Q: What does OFR2 give for In2AlGaN3As (space group Cm) (remark: doubtful: it includes the strain energy of another functional's geometry)?
A: The energy of mixing from In2Ga2N3As and In2Al2N3As in the Cm structure is 1.340 meV/atom.